PBE gives the (001) surface of ScBN2 (space group C2/m) (14.6 Å film) a density of states within about 0.2 eV of the Fermi energy of 0.132 states/eV per atom.
PBE gives VP2O7 (space group P21) a net magnetic moment μ of 0.10 μB/atom.
PBEsol gives Ag4CuAl5 (space group P-6m2) a density of states within about 0.4 eV of the Fermi energy of 0.266 states/eV per atom.
revPBE+D3(BJ) predicts that a nanosheet of Al2SeS (remark: doubtful) has a CBM depth below vacuum of 3.76 eV.